First-principles data

Crystal & Symmetry & System & Functional & Energy per atom referenced to the P3m1 structure [meV atom⁻¹] \\
\hline
MgS & P63mc & started as P63mc & r2SCAN+D4 & -1.94 \\